Simulation summary

crystal & symmetry & system & method & remark & result \\
\hline
AgAlSSe & R3m & under biaxial strain of +3% in the (0001) plane, other dimensions fixed & DFT (PBEsol) & - & energy difference ΔE with respect to the unstrained lattice 17.18 meV/atom; average in-plane stress (σ$_{xx}$ + σ$_{yy}$)/2 (tensile > 0) 3.828 GPa \\
La$_{3}$YO$_{6}$ & P3m1 & under biaxial strain of +1% in the (0001) plane, other dimensions fixed & PET-MAD-S 1.6 (machine-learned potential) & - & energy difference ΔE with respect to the unstrained lattice 3.146 meV/atom; average in-plane stress (σ$_{xx}$ + σ$_{yy}$)/2 (tensile > 0) 3.167 GPa \\
Sn4GeSi3 & R3m & +0.5% biaxial strain in the (0001) plane & PET-OMat-S (machine-learned potential) & - & energy difference ΔE with respect to the unstrained lattice 0.290 meV/atom; average in-plane stress (σ$_{xx}$ + σ$_{yy}$)/2 (tensile > 0) 0.332 GPa \\
Co$_{2}$Ni$_{2}$Cu$_{4}$Al$_{7}$ & P3m1 & under biaxial strain of -3.6% in the (0001) plane, other dimensions fixed & EAM (force field) & - & energy difference ΔE with respect to the unstrained lattice 31.35 meV/atom; average in-plane stress (σ$_{xx}$ + σ$_{yy}$)/2 (tensile > 0) -9.687 GPa \\
Janus SnSSe & P3m1 & -1% equibiaxial strain in (0001) & PET-OMAD-S+D3(BJ) (machine-learned potential) & - & energy difference ΔE with respect to the unstrained lattice 1.699 meV/atom; average in-plane stress (σ$_{xx}$ + σ$_{yy}$)/2 (tensile > 0) -1.227 GPa \\
Sc3InN4 & I4/mmm & +1% biaxial strain in the (001) plane & PET-MAD-S 1.6 (machine-learned potential) & - & energy difference ΔE with respect to the unstrained lattice 2.580 meV/atom; average in-plane stress (σ$_{xx}$ + σ$_{yy}$)/2 (tensile > 0) 3.506 GPa \\
HfZrN$_{2}$ & P4/nmm & under biaxial strain of +2% in the (001) plane, other dimensions fixed & DFT (PBE) & doubtful & energy difference ΔE with respect to the unstrained lattice 17.84 meV/atom \\
Si clathrate VIII & - & +2.4% uniaxial deformation along [001] & GFN1-xTB (tight binding) & - & energy difference ΔE with respect to the unstrained lattice 3.841 meV/atom; uniaxial stress (tension positive) 2.149 GPa \\